{"formula": "Ru(0001)-p(2×2)-O (θ = 1/4, hcp sites)", "case": "surface Ru atom (bonded to O and 9 Ru, and to I of the adsorbate; 1.1 Å below the adsorbate-free surface's top heavy atom; one of 4 alike) beside reacted SiI4 (split into ISi (on O and Ru) and 3 × I (on Ru)), coverage 0.99 × 10¹⁴ cm⁻²", "xc": "r2SCAN+rVV10", "remark": "other products may be lower", "bond length Ru-O [Å]": 2.04, "shortest bond length Ru-Ru [Å]": 2.60, "longest bond length Ru-Ru [Å]": 2.85, "bond length Ru-I (to the adsorbate) [Å]": 2.79}